First-principles data

When Pᵢ× in triclinic La₆AsP₂Te₃ [P1̄] (pure-element reservoirs, 36-atom supercell) is calculated with AM05 (remark: doubtful: it includes the strain energy of another functional's geometry), the formation energy is 1.17 eV.
When W_Co× in orthorhombic WCoPt intermetallic [Imm2] (pure-element reservoirs, 27-atom supercell) is calculated with r2SCAN meta-GGA, the formation energy is 1.13 eV.
When V_Lu× in monoclinic LuH₂O₂Cl [P2₁/m] (pure-element reservoirs, 24-atom supercell) is calculated with r2SCAN meta-GGA, the formation energy is 14.40 eV.
When Pd_Au× in orthorhombic Fe₂Pd₅Au intermetallic [Pbam] (pure-element reservoirs, 32-atom supercell) is calculated with r2SCAN+rVV10 (remark: doubtful: it includes the strain energy of another functional's geometry), the formation energy is -0.08 eV.
We ran vdW-DF2 on V_I× in tetragonal silver cadmium iodide [I4̄2m] (pure-element reservoirs, 35-atom supercell) (remark: doubtful: it includes the strain energy of another functional's geometry) and found that its formation energy is 3.00 eV.
When V_O× (4-fold site) in tetragonal barium metatantalate (BaTa₂O₆) [P4/mmm] (pure-element reservoirs, 36-atom supercell) is calculated with MS-PBEl (remark: doubtful: it includes the strain energy of another functional's geometry), the formation energy is 5.99 eV.
We ran r2SCAN meta-GGA on a neutral Se vacancy (site 9 of 9) in Ta2Sn3SSe9 [P1] (30-atom cell, from the pure elements) (remark: doubtful: it includes the strain energy of another functional's geometry) and found that its formation energy is 1.41 eV.
When a neutral Xe interstitial in Ti3TaC2 [R-3m] (24-atom cell, from the pure elements) is calculated with DFT (PBEsol), the formation energy is 8.50 eV.
When a neutral Nb vacancy (site 1 of 3) in NbVC [P3m1] (36-atom cell, from the pure elements) is calculated with optB88-vdW (remark: doubtful: it includes the strain energy of another functional's geometry), the formation energy is 3.97 eV.
When Y_Al× in tetragonal YNb₂Al₄ intermetallic [I4/mmm] (pure-element reservoirs, 28-atom supercell) is calculated with PET-MAD-S 1.6 (machine-learned potential), the formation energy is 2.70 eV.
When a neutral Pb-on-Te antisite (next to 6 Pb) in MgPb3Se2Te2 [R3m] (32-atom cell, from the pure elements) is calculated with r2SCAN meta-GGA, the formation energy is 2.51 eV.
When a neutral Ge-on-Ir antisite (site 2 of 3) in La2FeIr4Ge3 [P-4m2] (30-atom cell, from the pure elements) is calculated with DFT (PBEsol) (remark: not the ground state), the formation energy is 1.41 eV.
We ran mBEEF on Fᵢ× in monoclinic ScMoO₄F [C2/m] (pure-element reservoirs, 28-atom supercell) (remark: doubtful: it includes the strain energy of another functional's geometry) and found that its formation energy is 0.16 eV.
When Yᵢ× in triclinic yttrium ruthenium iodide (Y₆RuI₁₀) [P1̄] (pure-element reservoirs, 34-atom supercell) is calculated with r2SCAN meta-GGA, the formation energy is 0.60 eV.
When a neutral Ba interstitial in Ba2YPdO6 [Fm-3m] (40-atom cell, from the pure elements) is calculated with HSE06 hybrid DFT (remark: doubtful: it includes the strain energy of another functional's geometry), the formation energy is 0.71 eV.
When a neutral Ca-on-Pt antisite (13-fold site) in Ba2CaPt7B2 [C2/m] (36-atom cell, from the pure elements) is calculated with HSE06 hybrid DFT (remark: doubtful: it includes the strain energy of another functional's geometry), the formation energy is 2.28 eV.
When V_Ir× (site 2 of 3) in tetragonal strontium iridium indium germanide (Sr₂Ir₄InGe₃) [P4̄m2] (pure-element reservoirs, 30-atom supercell) is calculated with optB88-vdW (remark: doubtful: it includes the strain energy of another functional's geometry), the formation energy is 1.08 eV.
When Fᵢ× in rhombohedral Si₇CGe₆ [R3] (pure-element reservoirs, 28-atom supercell) is calculated with DFT (PBEsol), the formation energy is -1.79 eV.
We ran r2SCAN+rVV10 on a neutral Rh-on-Mg antisite (site 2 of 2) in Mg2FeRh4Ge [P4/mmm] (32-atom cell, from the pure elements) and found that its formation energy is 1.96 eV.
When Al_In× in tetragonal ordered In₀.₄Ga₀.₂Al₀.₄N [I4̄m2] (pure-element reservoirs, 50-atom supercell) is calculated with r2SCAN meta-GGA, the formation energy is -3.10 eV.
We ran DFT-LDA on a neutral Hg-on-Si antisite in Li2HgSiSe4 [I-42m] (32-atom cell, from the pure elements) (remark: doubtful: it includes the strain energy of another functional's geometry) and found that its formation energy is 2.91 eV.
We ran DFT (PBEsol) on V_N× in trigonal InAlNSb [P3m1] (pure-element reservoirs, 36-atom supercell) and found that its formation energy is 0.25 eV.
When V_Sn× in tetragonal Zr₂Sn intermetallic [I4/mmm] (27-atom cell, Sn-rich growth conditions) is calculated with r2SCAN meta-GGA, the formation energy is 2.80 eV.
We ran r2SCAN meta-GGA on a neutral P interstitial in Al3PAsSb [C2221] (24-atom cell, from the pure elements) and found that its formation energy is 2.79 eV.
We ran HSE06 hybrid DFT on a neutral H interstitial in Ca3InN3 [P63/m] (28-atom cell, from the pure elements) (remark: doubtful: it includes the strain energy of another functional's geometry) and found that its formation energy is -0.38 eV.
When V_La× (14-fold site) in rhombohedral La₃Rh₂ intermetallic [R3̄] (30-atom cell, Rh-rich growth conditions) is calculated with PET-OMat-S (machine-learned potential), the formation energy is -0.25 eV.
We ran r2SCAN meta-GGA on V_Ge× in trigonal Mn₆BGe₂ [P31m] (pure-element reservoirs, 27-atom supercell) and found that its formation energy is 2.33 eV.
We ran PET-OMAD-S (machine-learned potential) on V_Au× (site 2 of 3) in orthorhombic PdAu₅In₂ intermetallic [Pbam] (pure-element reservoirs, 32-atom supercell) and found that its formation energy is 0.22 eV.
When Laᵢ× in orthorhombic La₂OS₂ [Ibam] (pure-element reservoirs, 30-atom supercell) is calculated with rSCAN (remark: doubtful: it includes the strain energy of another functional's geometry), the formation energy is 2.81 eV.
We ran DFT (PBEsol) on V_Sr× in tetragonal strontium nickel hydride (Sr₂NiH₅) [I4mm] (pure-element reservoirs, 32-atom supercell) and found that its formation energy is 2.06 eV.
We ran HSE06 hybrid DFT on V_Cd× in tetragonal ordered Cd₀.₂₅Hg₀.₇₅Te [I4̄2m] (pure-element reservoirs, 32-atom supercell) (remark: doubtful: it includes the strain energy of another functional's geometry) and found that its formation energy is 2.89 eV.
When V_Ga× (site 3 of 8) in monoclinic ordered GaAs₀.₃₇₅Sb₀.₆₂₅ [Pm] (pure-element reservoirs, 32-atom supercell) is calculated with DFT (PBEsol), the formation energy is 2.77 eV.